First-principles data

Crystal & System & Functional & Remark & Shortest O(adsorbate)-Ga(surface) bond length [Å] & Largest-magnitude change in O-O bond length on adsorption (signed) [Å] \\
\hline
O$_{3}$ on a GaN(0001) slab with 75% as many F as top Ga atoms & coverage 0.95 × 10¹⁴ cm⁻², molecular state & r2SCAN+rVV10 & the gap nearly closes, so it's sensitive to the cell and method; the slab has an unscreened polarization field; a bond of the surface opens & 2.00 & 0.117 \\